- CoNi<sub>2</sub>W (I4/mmm): DFT (r2SCAN) (remark: without LO-TO splitting) ω<sub>max</sub>(Γ) 277 cm-1
- Sc3Cu2Zn3 (P-62m), neutral Zn vacancy, 24-atom cell, from the pure elements: MACE-MPA-0 (machine-learned potential) energy of formation 1.46 eV